{"formula": "isolated slab with 6 metal-atom layers built from bulk P42/nmc HfO2 in the (101) orientation", "case": "indexed on a 3.6 × 3.6 × 5.2 Å cell, bare, doped with 1 Al for Hf and 1 interstitial H per 45 Å² cell, dopants in the middle layers", "xc": "r²SCAN+rVV10", "remark": "not checked against measurements; the doped film is only metastable", "mean effective coordination number of Al": 4.6, "mean bond length of Al [Å]": 1.855, "mean Bader charge of Al [e]": 2.50, "shortest distance from Al to H [Å]": 2.07, "mean change in the bond vectors far from the dopants [Å]": 0.16}
{"formula": "InGaZnO4 in the amorphous state", "case": "11 non-hydroxyl O atoms (those within 4 Å of the defect) at interstitial H (charge +1; as a hydroxyl; nearest metals Ga at 2.3 Å, Ga at 2.4 Å, Zn at 2.6 Å, Zn at 2.6 Å and Ga at 2.9 Å)", "xc": "DFT (r2SCAN)", "remark": "not checked against measurements; a learned potential made the glass; without the cell's charged background, about 0.2 eV higher per unit of positive charge", "mean initial-state O 1s binding-energy shift (relative to the same atoms without the defect) [eV]": 0.10}
{"formula": "the reaction CH3CH2CH2CH2* → CH3CH2CH2CH* + H* on Al/Sc-terminated Al3Sc(111)", "xc": "RPBE//rev-vdW-DF2", "activation barrier from the adsorbed reactant [eV]": 1.03}
{"formula": "HexSH adsorbed on bare Cu(111)", "case": "molecularly adsorbed at 0.67 per nm²", "xc": "vdW-DF2", "remark": "the same calculation in r2SCAN+rVV10 missed its lab check", "adsorption energy (negative if bound) [eV]": -0.77}
{"formula": "N vacancy near the interface of a Si3N4 layer on the polar faces of Al0.25Ga0.75N", "case": "interface 2, Al0.25Ga0.75N (000-1) (N face)/amorphous Si3N4, d = 1.4 Å into the Si3N4, site bonded to 3 Si atoms", "xc": "TASK", "remark": "one site in one model; shallow levels aren't counted", "stable charge with the Fermi level at the VBM of Al0.25Ga0.75N [e]": 1, "stable charge with the Fermi level at the CBM of Al0.25Ga0.75N [e]": -1}
{"formula": "ZnF_ads → Zn_ads + F_ads on the (111) surface of iridium", "xc": "r²SCAN+rVV10//rev-vdW-DF2", "remark": "this method puts whole depositions too far uphill", "reaction energy (each species adsorbed separately) [eV]": 0.79}
{"formula": "MoP", "sg": "P-6m2", "case": "unsupported 1.75-nm-thick nanosheet with (0001) faces, made, conduction along [1-100] at 300 K, ordered array of 5.5 hydrogen adatoms per nm² on the upper face of 11 atomic layers ending in molybdenum on both sides", "xc": "RPBE on rescaled r²SCAN geometries", "remark": "not checked against measurements", "ballistic conductance per width [G₀/nm]": 13.2, "ballistic conductance per cross-sectional area [×10¹⁵ S/m²]": 0.581, "ratio to the bulk's ballistic conductance per area": 0.973, "ratio to the bulk's conductivity (at the same constant relaxation time)": 0.599, "ratio to the clean film's ballistic conductance (along the same crystal direction)": 0.960}
{"formula": "h-BN", "sg": "P63/mmc", "case": "fluorine in an interstitial position", "xc": "r²SCAN+rVV10", "remark": "a lower state may be missing", "unpaired electrons (charge 0)": 1, "unpaired electrons (charge -1)": 0.0}
{"formula": "Ru(0001)-(2×2) with 0.25 ML of O in hcp sites", "case": "surface Ru atom (bonded to O and 9 Ru, and to C of the adsorbate; 1.1 Å below the adsorbate-free surface's top heavy atom) beside intact adsorbed COS, surface coverage 0.99 nm⁻²", "xc": "r²SCAN on r²SCAN+rVV10 geometries", "remark": "partly dissociated, with a bond stretched by over 18%; at best metastable, as a reacted form is lower", "Bader charge of Ru (ground state) [e]": 0.34, "Bader charge of Ru (with the core hole, counting its charge) [e]": -0.01}
{"formula": "PtSi", "sg": "Pnma", "case": "free-standing [010] NW (diameter 0.57 nm), modeled as a periodic Pt3Si3 cell of 6 atoms", "xc": "DFT (r2SCAN)", "remark": "magnetic here, unlike the bulk, perhaps spuriously; another spin state competes", "largest atomic magnetic moment [μB]": 0.07, "lowest atomic magnetic moment (negative if opposed to the largest) [μB]": 0.01, "net sum of the atomic magnetic moments (per 6-atom cell) [μB]": 0.20}
{"formula": "the gas-phase dissociative electron attachment e⁻ + MoOF3 → MoOF2⁻ + F", "xc": "CCSD(T)//ωB97X-D3(BJ)", "remark": "not checked against measurements; some of this molecule's thresholds have a large triples correction", "thermochemical threshold energy at 0 K [eV]": 2.87}
{"formula": "a-InGaO (In:Ga = 1:5)", "case": "O atom (bonded to 3 Ga; 3.25 Å from the defect) at an O vacancy holding two H (charge 0; as two H on metals; the missing O was bonded to 3 Ga; nearest metals Ga at 2.0 Å, Ga at 2.0 Å, Ga at 2.5 Å, Ga at 3.2 Å and Ga at 3.6 Å)", "xc": "HSE06 on r²SCAN geometries", "remark": "such values missed their lab check; a learned potential made the glass", "quadrupole coupling C_Q of ¹⁷O [MHz]": 4.12}
{"formula": "hexagonal GeO2", "case": "magnesium substitutional on germanium, charge -2, atom: O with 1 Ge at 1.69 Å and 1 Mg at 1.93 Å, 1.9 Å from the defect", "xc": "DFT (r2SCAN)", "Bader charge of O (ground state) [e]": -1.31, "change in the Bader charge of O (from the perfect crystal) [e]": -0.05}
{"formula": "YAG (Y3Al5O12)", "sg": "Ia-3d", "case": "interstitial P", "xc": "r²SCAN with HSE06 band edges", "remark": "a lower state may be missing", "highest stable charge [e]": 5}
{"formula": "α-cristobalite SiO2(101) with 4.9 single silanols per nm²", "case": "band of the bend of OH bonded to Si (the 3rd highest in wavenumber of 3 such; 3 modes per cell) at the reacting site after the step O-H* + Hf(OMe)4 → O-Hf(OMe)3* + MeOH, 1.6 nm² cell", "xc": "rev-vdW-DF2", "remark": "not checked against measurements; the product may have lower forms", "infrared intensity (per cell, field normal to the surface) [km/mol]": 91}
{"formula": "SiC", "sg": "P63mc", "case": "4H phase, compressed in the [10-10] direction, lateral and shear stresses relaxed", "xc": "DFT (r2SCAN)", "volume change (at 0.8% compressive strain) [%]": -0.6, "volume change (at 2% compressive strain) [%]": -1.4, "volume change (at 4% compressive strain) [%]": -2.8, "volume change (at 6% compressive strain) [%]": -4.2, "volume change (at 8% compressive strain) [%]": -5.5, "volume change (at 10% compressive strain) [%]": -6.8}
{"formula": "the aqueous reaction HCl + Si(OH)3(OSiH3) → SiH3(OH) + SiCl(OH)3", "case": "undissociated molecules at 1 mol/L in pure water, no explicit solvent", "xc": "ωB97M-V/C-PCM//B3LYP-D4", "remark": "checked against only a few measurements", "Gibbs energy of reaction at 25 °C [kJ/mol]": 20.6}
{"formula": "the reaction C2H4* → CH2CH* + H* on Al/Rh-terminated RhAl(110)", "xc": "RPBE//rev-vdW-DF2", "remark": "not checked against measurements", "reaction energy (each species adsorbed separately) [eV]": 0.41}
{"formula": "aqueous cleavage of the Si-O bond of Si(CH3)3-OSi(OH)3 (a cluster model of a silylated oxide or low-k film) by water (helped by acetic acid)", "case": "with 3 extra water molecules treated explicitly, 1 mol L⁻¹ etchant, direct pathway involving no adduct", "xc": "ωB97M-V/SMD//B3LYP-D4", "remark": "this method missed its lab check", "Gibbs energy barrier at 25 °C (largest rise from the reactants or any minimum reached first) [kJ/mol]": 89.2, "log10 of the Eyring rate per bond in s⁻¹ (25 °C, 1 mol/L of etchant)": -2.8, "log10 of the second-order Eyring rate constant per bond in L mol⁻¹ s⁻¹ (25 °C, dilute limit)": -2.8}
{"formula": "aqueous Si-Si bond oxidation reaction SiF3-SiH3 + H2O2 (cluster model of silicon)", "case": "explicit solvation by 3 extra waters, 1 molar etchant, oxidation in more than one elementary step", "xc": "PBE0-D3(BJ)/SMD//B3LYP-D4", "remark": "this method missed its lab check; the change with temperature is unreliable", "log10 of the Eyring rate per bond in s⁻¹ (80 °C, 1 mol/L of etchant)": 4.2}
{"formula": "an extra Ru atom in organosilicate glass (SiCOH) with one methyl group to each Si", "case": "charge 0, mean over cells' lowest sites", "xc": "PBEsol on r²SCAN geometries", "remark": "not checked against measurements; the glass is a bond-switching model", "solution energy (against bulk Ru) [eV]": 4.32, "solution energy (against a free Ru atom) [eV]": -3.45}
{"formula": "W", "sg": "Im-3m", "case": "sulfur in an interstitial position, at 1 bar S2, assuming no compound formation", "xc": "PBEsol on rescaled r²SCAN geometries", "remark": "not checked against measurements", "log10 of the solubility in S atoms per host atom (100 °C)": -71.1, "log10 of the solubility in S atoms per host atom (400 °C)": -41.6, "log10 of the solubility in S atoms per host atom (800 °C)": -27.8}
{"formula": "substitutional nitrogen impurity (N_O) in an amorphous oxide of In and Zn in the atomic ratio 5:1", "xc": "hybrid DFT (HSE06)", "remark": "a learned potential made the glass; not checked against measurements, and a related check on crystals missed; the sites that gave a value needn't be typical", "standard deviation over sites of the reaction energy of filling the O vacancy (from ½N2, charge +2 when empty and -1 when filled, Fermi level at the conduction band minimum) [eV]": 0.55, "standard deviation over sites of the reaction energy of filling the O vacancy (from ½N2, charge 0 when empty and -1 when filled, Fermi level at the conduction band minimum) [eV]": 0.75}
{"formula": "an isolated pair of neutral Mg and Xe atoms", "case": "lowest electronic state found, relative to the separate atoms", "xc": "scalar-relativistic Hartree-Fock", "remark": "not checked against measurements", "interaction energy (3 Å apart) [eV]": 0.695, "interaction energy (3.25 Å apart) [eV]": 0.436, "interaction energy (3.5 Å apart) [eV]": 0.270, "interaction energy (3.75 Å apart) [eV]": 0.165, "interaction energy (4 Å apart) [eV]": 0.099}